At the hybrid DFT (HSE06) level, the (100) facet of CuMoO₄-III (4.6-Å-thick slab) (remark: not the ground state) shows a net moment of 0.2 μB/atom.

According to DFT (PBEsol), Na(Mn) (next to 3 Al and 9 Mn) in rhombohedral Mn₅Al₈ (on 1 of 10 sublattice sites) has a density of states within about 0.4 eV of the Fermi level of 0.671 states/eV per atom, a spin polarisation near the Fermi level of -18.42 % and a largest spin moment on one atom of 2.528 μB.

At the DFT (PBEsol) level, Ca₂Pd₆Ge₃ [P-62m] shows an elastic constant C33 of 170.0 GPa, an elastic constant C44 of 46.49 GPa, a Poisson's ratio (Hill average) of 0.355, a longitudinal speed of sound in a polycrystal of 4.411 km/s, a transverse speed of sound in a polycrystal of 2.092 km/s and an elastic Debye temperature of 268.0 K.

At the hybrid DFT (HSE06) level, Mg(Bi) in Pd₆ZnBi [P4/mmm] (on 1 of 4 sublattice sites) shows a substitution energy of -0.4 eV.